DFT results

BaCu2S2 in I4/mmm, +1.5% uniaxial strain along [110], other dimensions held | vdW-DF-cx | energy relative to the unstrained cell 1.523 meV/atom | uniaxial stress, positive in tension 1.570 GPa
magnesium sodium tin selenide MgNa2SnSe4 in I-4, #82, using the MgAg2SnSe4 cell parameters | PBEsol+SOC | calculated smallest direct gap 1.886 eV